DFT results

## a-InGaZnO4, O atom (bonded to 2 In and 2 Zn; 3.53 Å from the defect) at interstitial H (charge -1; as a hydroxyl; nearest metals Ga at 2.5 Å, In at 2.7 Å, In at 2.9 Å, In at 2.9 Å and Zn at 3.0 Å)
LAK on r2SCAN geometries results
remark: such values missed their lab check; a learned potential made the glass; it may ionize in a larger cell; metals trap two of the electrons, and in HSE06 such forms are almost never as stable as charge +1; includes a lasting rearrangement of the glass
oxygen-17 quadrupolar coupling C_Q: 1.85 MHz